compound  system  theory  remark  result
4H-SiC(0001) with one Si–OH bond at every outermost Si atom  band of the O-H stretch of hydrogen-bonded OH bonded to Si (the 3rd highest in wavenumber of 3 such; one mode per cell) at the reacting site after the step O-H* + Hf(NMe2)4 → O-Hf(NMe2)3* + HNMe2, computational cell 1.0 nm² in area  rev-vdW-DF2  not checked against measurements; an idealized termination; the product may have lower forms  integrated IR absorption intensity per cell, polarised along the surface normal 620 km/mol
reaction Ni(tmeda)Cl2* → Ni(CH3N(CH2)CH2CH2N(CH3)CH3)Cl2* + H* on Ni/Si-terminated NiSi(111) precovered with 3.9 I per nm²  1.54 nm² cell, tmeda: tetramethylethylenediamine  rev-vdW-DF2  this method missed its lab check on clean surfaces' barriers; the barrier may be too high, as the path starts above the reactants' lowest state; the barrier may be too low, as DFT didn't follow the whole path; any barrier to entering the layer is left out  transition-state energy relative to the gas-phase reactant 0.28 eV